Calculations on W on Hf's site next to interstitial O in monoclinic HfO2 (P21/c) (charge -1, spin 1/2, about C1 symmetry) with r2SCAN on HSE06 geometries yield a total spin-up minus spin-down population of the Hf atoms of 0.03 electrons, a total spin-up minus spin-down population of the O atoms of 0.22 electrons and a total spin-up minus spin-down population of the W atoms of 0.75 electrons.